Computed values

evGW0@r²SCAN predicts that lithium oxide (Li2O) (No. 136) has a computed min. direct gap of 6.109 eV.
HSE06 gives the (100) surface of PbO2 (Pnma) (4.1 Å film) a computed min. direct gap of 1.229 eV.
HSE03 predicts that the HgPdCs2Cl6 (100) surface (No. 139) (11.1 Å film) has a computed min. direct gap of 2.477 eV.
HSE06 predicts that the (110) facet of potassium peroxide (KO) (No. 64) (7.2 Å film) has a computed min. direct gap of 2.415 eV.
PBEsol gives the (11-20) surface of InGa3N2As2 (R3m) (7.2 Å film) a computed min. direct gap of 0.522 eV.
HSEsol gives the ordered Hg0.2Zn0.8Te (100) surface (No. 119) (8.7 Å film) a computed min. direct gap of 2.022 eV.
HSE06 predicts that the Zr3Y4O12 (10-11) surface (No. 148) (9.6 Å film) has a computed min. direct gap of 5.121 eV.
HISS predicts that a sheet of Ga3SeS2 (Cm) (1 layer) has a computed min. direct gap of 3.692 eV.
r²SCAN+rVV10 gives the Mo3CsS3 (0001) surface (No. 176) (8.8 Å film) (remark: doubtful: the gap is so narrow that the bands may be crossed or inverted) a computed min. direct gap of 0.127 eV.
HSE06 predicts that ordered Ga0.25Al0.75As0.25Sb0.75 (No. 156) has a computed min. direct gap of 0.203 eV.
HSE06 predicts that a freestanding sheet of SnAt2 (No. 186) (2 layers) has a computed min. direct gap of 2.028 eV and a harmonic mean of the directional hole effective masses of 1.037 m₀.
HSE06 gives the (010) surface of IrAsTe (Pca21) (6.2 Å film) a computed min. direct gap of 1.490 eV.
Experiment gives RbSb (P212121) a band gap of 0.88 eV. vdW-DF-cx predicts that RbSb (No. 19) has a computed min. direct gap of 0.590 eV.
HSE06 predicts that lanthanum orthoantimonate (LaSbO4) (No. 15) has a computed min. direct gap of 4.275 eV.
GW (G0W0@r²SCAN) gives TlGeF2Br (P21/m) a computed min. direct gap of 4.391 eV.
HSE12 gives the (010) surface of CdZnO2 (Cmc21) (12.6 Å film) a computed min. direct gap of 1.732 eV.